compound	symmetry	functional	formation enthalpy [eV/atom]
NiB12H12	C2/c, No. 15	r2SCAN+rVV10	-0.13
Sr2MgPt3Sn4	P-4m2, No. 115	r²SCAN	-0.77
KCa3(CO3)4	R32, No. 155	r²SCAN	-2.18
MgRuGa	Amm2	r²SCAN	-0.26